Computed values

Compound	Symmetry	experiment	Functional	Result
RbBe3H7	P1	-	r2SCAN+rVV10	density 1.73 g/cm³; cohesive energy 2.79 eV/atom
AlH2(BH4)	Pban	-	r2SCAN+D4	density 1.27 g/cm³; energy above competing phases 169 meV/atom
Pa2Th3Sr2O13	R3m	-	r2SCAN	density 8.65 g/cm³; cohesive energy 7.42 eV/atom
NiCa8	P-6m2	-	r2SCAN	density 1.80 g/cm³; energy above competing phases 16 meV/atom; cohesive energy 2.37 eV/atom; states at Fermi level 0.90 per eV per atom
MnNi6GeTe	Amm2	-	r2SCAN+rVV10	density 8.40 g/cm³; energy above competing phases 27 meV/atom; cohesive energy 4.62 eV/atom; states at Fermi level 0.43 per eV per atom
ordered Sr0.5Ca0.5Se	R-3m	-	r2SCAN	density 4.17 g/cm³; energy above competing phases 10 meV/atom; cohesive energy 4.57 eV/atom
TcNb5Si2	I4/mcm	-	r2SCAN	density 7.72 g/cm³; energy above competing phases 203 meV/atom; cohesive energy 6.36 eV/atom; states at Fermi level 0.64 per eV per atom
iron oxyfluoride	Pmmn	FeOF (rutile, P42/mnm): density = 4.53 g/cm³ (directly observed density)	r2SCAN+rVV10	density 4.63 g/cm³; energy above competing phases 81 meV/atom; cohesive energy 4.95 eV/atom